DFT results

Formula	Symmetry	Case	Theory	Remark	Result
SiCl3	R-3, #148	at 2 GPa	rVV10	-	minimum optical phonon frequency ω_min at the Γ point (imaginary modes negative) 48.88 cm⁻¹
PbGeSi4	P3m1, #156	-	GGA-PBEsol	-	minimum optical phonon frequency ω_min at the Γ point (imaginary modes negative) 44.40 cm⁻¹; lattice thermal conductivity (κ_xx + κ_yy + κ_zz)/3 at 300 K 20.60 W/m-K; κ_ph(300 K) perpendicular to the c axis 25.60 W/m-K; κ_L,c(300 K) 10.61 W/m-K; isotropic average of the lattice thermal conductivity tensor at 300 K in the absence of isotopic disorder 22.05 W/m-K
Cd2Sn2P3Sb	C2, #5	-	r²SCAN	-	minimum optical phonon frequency ω_min at the Γ point (imaginary modes negative) 50.73 cm⁻¹
MnAg8	I4/mmm, #139	-	SevenNet-l3i5 (machine-learned potential)	not the ground state	minimum optical phonon frequency ω_min at the Γ point (imaginary modes negative) 81.04 cm⁻¹
SnGe	Cm, #8	-	r²SCAN	-	minimum optical phonon frequency ω_min at the Γ point (imaginary modes negative) 31.91 cm⁻¹
In2Al2AsSb3	R3m, #160	-	r²SCAN	-	minimum optical phonon frequency ω_min at the Γ point (imaginary modes negative) 30.80 cm⁻¹
barium molybdate(VI)	P21/m, #11	-	PET-OMAD-S (machine-learned potential)	-	minimum optical phonon frequency ω_min at the Γ point (imaginary modes negative) 45.42 cm⁻¹
La5LiS8	I-4, #82	-	PET-OMat-S+D3(BJ) (machine-learned potential)	-	minimum optical phonon frequency ω_min at the Γ point (imaginary modes negative) -25.21 cm⁻¹
Cs5CuO2Te	P4/mmm, #123	at 0.5 GPa	r2SCAN+D3(BJ)-ATM	-	minimum optical phonon frequency ω_min at the Γ point (imaginary modes negative) 34.64 cm⁻¹
NiGeO3	R-3	-	HSE	-	minimum optical phonon frequency ω_min at the Γ point (imaginary modes negative) 178.9 cm⁻¹
CdHgZn2Se4	P3m1	-	PET-OMAD-S (machine-learned potential)	-	minimum optical phonon frequency ω_min at the Γ point (imaginary modes negative) 23.17 cm⁻¹
NiCu2	I4/mmm	-2.4% uniaxial strain along [110]	HSE	-	minimum optical phonon frequency ω_min at the Γ point (imaginary modes negative) 138.9 cm⁻¹
Sn3Si7	I-4m2	at 0.5 GPa	r²SCAN	-	minimum optical phonon frequency ω_min at the Γ point (imaginary modes negative) 37.55 cm⁻¹
Pt3Cd	Pm-3m	-1.6% biaxial strain in the (001) plane	r²SCAN	-	minimum optical phonon frequency ω_min at the Γ point (imaginary modes negative) 108.5 cm⁻¹
AlSc2In	P4/mmm, #123	-	BEEF-vdW	doubtful: differences from other cells or methods may come from unequal k-meshes, smearings or other settings	minimum optical phonon frequency ω_min at the Γ point (imaginary modes negative) 130.2 cm⁻¹
NaInSTe	Cc, #9	-	PET-MAD-S 1.6+D3(BJ) (machine-learned potential)	-	minimum optical phonon frequency ω_min at the Γ point (imaginary modes negative) 46.25 cm⁻¹